r²SCAN run on V3Pd5 [#55] finished: average volume per atom = 14.6 A^3/atom
r²SCAN+rVV10 run on ZrNbAl6 [#123] finished: average volume per atom = 16.5 A^3/atom
the study of a defect in HSE06 (with r²SCAN's lattice and size correction) run on ordered Mg0.75Zn0.25O [#221], Ge_Mg finished: E_C − E_D (HSE06) = 1.16 eV, deepest defect transition level measured from the nearer of the VBM and CBM (HSE06) = 1.16 eV
r²SCAN, from the Fermi surface run on Nb6Ni16Ge7 [#225] finished: average plasma frequency ω_p = 1.80 eV
r²SCAN run on wurtz-stannite AgCd2GaS4, (010) face finished: specific surface energy = 0.40 J/m2
r²SCAN run on FeSiB [#63], (131) face finished: specific surface energy = 0.95 J/m2
optB86b-vdW run on ilmenite CdTiO3 [R-3] finished: mass per unit volume = 5.82 g/cm3, signed distance to the hull of all other phases (positive above) = -25 meV per atom [measured: density 5.8 g/cm³ (ilmenite)]
r²SCANh run on Bi3InO6 [R-3], no spin finished: theoretical VBM–CBM gap = 3.41 eV
r²SCAN run on Cr2B3 [#63], (131) face, nonmagnetic calculation finished: electron work function = 5.05 eV
r²SCAN+rVV10 run on YZr2N3 [#139], (112) face finished: electron work function = 2.04 eV
r²SCAN run on Ti3AlN [#127], nonmagnetic calculation finished: heat of formation = -1.05 eV/atom
r²SCAN run on Na3InS3 [C2/c] finished: mass per unit volume = 2.65 g/cm3, signed distance to the hull of all other phases (positive above) = 5 meV per atom, E_coh = 3.26 eV/atom
RPBE run on HfZrO [P3m1], (0001) surface finished: RPBE molecular adsorption energy of NH3 = -0.34 eV
r²SCAN+rVV10 run on Y2Si2O7 [P21/m] finished: heat of formation = -3.55 eV/atom
r²SCAN run on La11BiGa20O48 [#22], (011) face finished: specific surface energy = 1.23 J/m2
r²SCAN run on face-centered cubic hafnium, (210) face finished: electron work function = 3.33 eV [measured: Hf (P63/mmc): work function 3.53 eV (thermionic)]